Pm-3m ErMg(110) on Ia-3 Gd2O3(110)
functional: r2SCAN+rVV10
remark: this method failed a lab check: work of separation
W_sep: 1.93 J/m^2